Computed values

When the reaction Zn-O + HBr → Zn-Br + H-O of one molecule with one Zn-O bond in amorphous phase of InGaZnO4 (at one 1.97 Å bond picked as typical, with the attacked Zn bonded to 4 O, and the leaving O to 1 Zn, 1 Ga and 2 In at angles of 104°, 106° and 112° to the bond, in the product) is calculated with r2SCAN+rVV10 (remark: a learned potential made the glass; other bonds change too; the molecule falls apart with no barrier), the distance from the attacked Zn to the leaving O is 3.50 Å, the distance from the attacked Zn to the molecule's Br is 2.70 Å, the distance from the molecule's Br to the transferred H is 2.71 Å and the distance from the leaving O to the transferred H is 1.00 Å.